## Be2Si2As3P (space group C2)
r2SCAN results
compression modulus: 88 GPa

## Al3BN4 (space group Cm)
HSE06 results
valence-band N_v*K* at the HSE06 level: 2.0
minimum effective mass of holes over all directions at the HSE06 level: 0.61 m0
maximum effective mass of holes over all directions with the HSE06 hybrid functional: 4.03 m0
smallest HSE06-calculated vertical energy distance from the hole band to the next band near the VB edge: 0.00 eV
assured hole Fermi surface complexity factor (HSE06): 2.0
assured hole density-of-states effective mass (HSE06): 2.08 m0

## scheelite-type NaSmMo2O8 (space group I-4)
HSE06 results
ΔH_f: -2.43 eV per atom

## Sc3NbP2 (space group Pmc21), (001) surface
r2SCAN results
surface energy γ: 1.48 J/m^2